## B3 Fe1 (space group P-1), without spin polarization
r²SCAN results
calculated electronic band gap: 0.00 eV

## Cu2 Ge1 Pd5 (100) surface (space group Pbam)
r²SCAN results
surface energy per unit area: 1.58 J m-2

## Al3 In1 P4 (space group P-43m)
G0W0 with spin-orbit coupling results
calculated electronic band gap: 2.64 eV

## C11 Na2 V6 (space group Fmmm)
r²SCAN results
theoretical density: 3.85 g/cm³
ΔE vs. competing phases: 116 meV atom⁻¹
crystal binding energy relative to isolated atoms: 6.26 eV per atom
N(EF): 0.43 per eV per atom

## KIrO4 (space group I41/a)
HSE results
calculated min. direct gap: 2.30 eV

## Pd3 Rh1 Si2 (space group P-62m)
r²SCAN results
magnetic moment per atom: 0.00 μ_B/atom

## Na1 Ru3 Si3 Y1 (space group P4/nmm)
r²SCAN results
cell volume per atom: 17.5 Å3/atom

## O6 Sn2 Zr1 (10-11) surface (space group P-31m)
r²SCAN results
surface energy per unit area: 1.20 J m-2